methylated a-SiO$_2$ (SiOCH model) with 2.8 Si-CH$_3$ and 1.4 OH per nm², reaction O-H* + Ru(EtCp)(dmpd) → O-Ru(EtCp)* + Hdmpd (Ru(EtCp)(dmpd) = (2,4-dimethylpentadienyl)(ethylcyclopentadienyl)ruthenium), 1.45 nm² cell by HSE06-D3(BJ)//r2SCAN+rVV10 (remark: not checked against measurements; one patch of a glass that a learned potential made; the slab may have a lower form) => E(adsorbed products) − E(separated reactants) -0.56 eV, overall reaction energy, separated reactants to separated products 1.10 eV, gaseous product desorption energy 1.66 eV
*CH$_3$CH$_2$CH$_2$ → *CH$_3$CHCH$_2$ + *H over Mo(110) by optB88-vdW//rev-vdW-DF2 (remark: not checked against measurements) => energy change of the surface reaction, each species adsorbed on its own -0.46 eV
Cu (111), bare, reaction [C5H7O2]* + AlMe2(OiPr) → Me* + [C5H7O2]AlMe(OiPr)* (AlMe2(OiPr) = isopropoxodimethylaluminium) at a full inhibitor layer of acetylacetone (enol) (bound by Hacac → C5H7O2* + ½ H2; 2.7 per nm²), 1.48 nm² cell by optB88-vdW//r2SCAN+rVV10 (remark: not checked against measurements; a product has no bond to the surface, and might desorb) => E(adsorbed products) − E(separated reactants) -2.41 eV
(2×1) phase of H-covered Si(001), reaction H* + H* → H2(g) (recombinative desorption) with one atom from each of two neighbouring top atoms that aren't dimerised (GeH-H and GeH-H), 2.36 nm² cell by r2SCAN+rVV10 (remark: not checked against measurements) => ΔE to the non-interacting products (reaction energy) -0.08 eV, reaction energy, final state = products on the surface before desorption -0.10 eV, ΔE$_{des}$ of the gaseous product 0.01 eV
surface reaction CH$_2$CC* → CHCC* + H* on the Si-terminated PtSi(011) surface (axes b < a < c) by rev-vdW-DF2 (remark: not checked against measurements) => energy change of the surface reaction, each species adsorbed on its own 0.77 eV
otherwise clean Si(001)-(2×1) with one subsurface C atom directly below the reaction site, reaction H* + H* → H2(g) (recombinative desorption) at neighbouring atoms of two dimers in one row (Si-H and Si-H), 2.36 nm² cell by HSE06-D3(BJ)//r2SCAN+rVV10 (remark: not checked against measurements; a bare dimer is flat rather than buckled in some state; a state with two lone dangling bonds may have a lower, spin-polarized form) => ΔE to the non-interacting products (reaction energy) 2.27 eV, reaction energy, final state = products on the surface before desorption 2.20 eV, ΔE$_{des}$ of the gaseous product 0.07 eV
*CH$_3$C(O)NCH → *CH$_3$C(O)NC + *H over Ir(111) by r2SCAN+rVV10//rev-vdW-DF2 (remark: not checked against measurements) => energy change of the surface reaction, each species adsorbed on its own -0.27 eV
amorphous Al$_2$O$_3$ surface with an OH density of 7.2 nm⁻², reaction OH* + MeSH → SMe* + H2O (MeSH = methanethiol), 1.11 nm² cell by r2SCAN+rVV10 (remark: not checked against measurements; one patch of a glass that a learned potential made; the gaseous product is hardly bound there; the product isn't quite the equation's; the slab has a lower form) => E(adsorbed products) − E(separated reactants) 0.17 eV
scission of SiCl$_2$I$_2$* into SiCl$_2$I* and I* on Si-terminated MnP-type RhSi(011) (cell axes ordered b < a < c) by optB88-vdW//rev-vdW-DF2 (remark: not checked against measurements) => energy change of the surface reaction, each species adsorbed on its own -1.43 eV
AlFI* → AlF* + I* on Al/Rh-terminated RhAl(110) by optB88-vdW//rev-vdW-DF2 (remark: this method puts whole depositions too far uphill; a pose with a barely broken bond is lower) => energy change of the surface reaction, each species adsorbed on its own -0.56 eV
decomposition of adsorbed CH$_3$CC(O)CHC to adsorbed CH$_3$C and adsorbed CCHCO on the Ru(0001) surface by RPBE//rev-vdW-DF2 (remark: not checked against measurements) => energy change of the surface reaction, each species adsorbed on its own -0.71 eV
*NH$_2$ → *NH + *H on Al$_3$Ta(110) (Al-terminated) by RPBE//rev-vdW-DF2 (remark: not checked against measurements) => energy change of the surface reaction, each species adsorbed on its own 0.56 eV
AlN(0001) slab in which three of every four top aluminum atoms carry NH$_2$ and the fourth carries NH$_3$, reaction N-H* + MoO2Cl2 → N-MoO2Cl* + HCl, 1.00 nm² cell by rev-vdW-DF2//r2SCAN+rVV10 (remark: not checked against measurements; other bonds change too; the adsorbed by-product has given its proton to another atom; the polar slab has an unscreened field) => E(adsorbed products) − E(separated reactants) -1.02 eV, gaseous product desorption energy 0.84 eV
SiO$_2$ (amorphous, Si:OH = 6:1, model formula Si$_{36}$O$_{75}$H$_6$), reaction Si-OH + HCl → Si-Cl + H2O of one molecule with one Si-OH bond, at one 1.62 Å bond picked as typical, with the attacked Si bonded to 4 O, and the leaving O to 1 H and 1 Si at an angle of 115° to the bond by rev-vdW-DF2 on r2SCAN+rVV10 geometries (remark: the same calculation in r2SCAN+rVV10 missed its lab check on reaction energies; the glass is a bond-switching model) => reaction energy ΔE (from the isolated molecule and bare glass, byproduct released as gas, negative if favorable) 0.30 eV
elementary step SiICH2CHCH2* → SiCH2CHCH2* + I* at the Co/Si-terminated (100) surface of CoSi by r2SCAN+rVV10//rev-vdW-DF2 (remark: not checked against measurements; the slab's lower magnetic state isn't used) => energy change of the surface reaction, each species adsorbed on its own 0.36 eV
reaction Sc(cyclo[CCHCHCHCH])(Me-amd)(Cp)* → Sc(Me-amd)(Cp)* + cyclo[CCHCHCHCH]* on Al/Sc-terminated Al3Sc(111), Me-amd: N,N'-dimethylacetamidinate by r2SCAN+rVV10//rev-vdW-DF2 (remark: this method puts whole depositions too far uphill) => energy change of the surface reaction, each species adsorbed on its own 0.10 eV
*SiH$_3$Cl → *SiH$_2$Cl + *H on NiSi$_2$(111) (Si-terminated) by optB88-vdW//rev-vdW-DF2 (remark: not checked against measurements) => energy change of the surface reaction, each species adsorbed on its own -0.73 eV
amorphous Ta$_2$O$_5$ surface with an OH density of 4.7 nm⁻², reaction [C6H5N]H* + Hf(NMe2)4 → [C6H5N]Hf(NMe2)3* + HNMe2 (Hf(NMe2)4 = tetrakis(dimethylamido)hafnium) at a full inhibitor layer of aniline (bound by aniline + OH* → C6H6N* + H2O; 3.9 per nm²), less one molecule per cell,, 1.27 nm² cell by r2SCAN+rVV10 (remark: not checked against measurements; one patch of a glass that a learned potential made; the slab has a lower form) => E(adsorbed products) − E(separated reactants) -0.59 eV, overall reaction energy, separated reactants to separated products -0.27 eV
reaction Al(N(CH3)2)(EtCp)* → Al(EtCp)* + N(CH3)2* on Al-terminated RuAl(100) by optB88-vdW//rev-vdW-DF2 (remark: this method puts whole depositions too far uphill) => energy change of the surface reaction, each species adsorbed on its own 0.92 eV
Co(0001) surface, no adsorbates or surface termination groups, reaction SiMe3* → SiMe2* + Me* (further dissociation; following SiMe3(NMe2) → SiMe3* + NMe2*; the grafted Si is bonded to three Co of the surface), 0.84 nm² cell by rev-vdW-DF2//r2SCAN+rVV10 (remark: not checked against measurements) => net energy change on reaction, ΔE 0.17 eV, ΔE$_r$ to the product at the lowest-energy site found -0.09 eV
amorphous Si$_3$N$_4$, surface groups: 4.3 NH$_2$/nm² + 4.3 NH/nm², reaction N-H* + MoCl5 → N-MoCl4* + HCl at a full inhibitor layer of CF3C2H4SH (bound by CF3C2H4SH + NH2* → C3H4SF3* + NH3; 3.4 per nm²), 1.16 nm² cell by optB88-vdW//r2SCAN+rVV10 (remark: not checked against measurements; its edge-sharing tetrahedra may be unusually reactive; one patch of a glass that a learned potential made; the separated products may be too high; the slab has a lower form) => overall reaction energy, separated reactants to separated products 0.14 eV
pristine TiN(100), reaction Mo(NtBu)2(NMe2)2 → Mo(NtBu)2(NMe2)* + NMe2* (Mo(NtBu)2(NMe2)2 = bis(tert-butylimido)bis(dimethylamido)molybdenum) at a full inhibitor layer of bis(dimethylamino)dimethylsilane (bound by SiMe2(NMe2)2 → SiC4H12N* + C2H6N*; 1.1 per nm²), less one molecule per cell,, 1.78 nm² cell by r2SCAN+rVV10 (remark: not checked against measurements) => E(adsorbed products) − E(separated reactants) -3.47 eV
decomposition PH$_3$* → PH$_2$* + H* over Ni-terminated δ-Ni$_2$Si(100), indexed with b < a < c by rev-vdW-DF2 (remark: not checked against measurements) => energy change of the surface reaction, each species adsorbed on its own -0.40 eV
amorphous HfO2 with 6.7 OH per nm², reaction Ru(tmm)(CO)3 → Ru(tmm)(CO)2* + CO (Ru(tmm)(CO)3 = tricarbonyl(trimethylenemethane)ruthenium) at a full inhibitor layer of 3-hexyne (bound by hexyne + H* → C6H11*; 2.5 per nm²), 1.19 nm² cell by ωB97M-V//r2SCAN+rVV10 (remark: not checked against measurements; one patch of a glass that a learned potential made; the separated products may be too high) => overall reaction energy, separated reactants to separated products 1.77 eV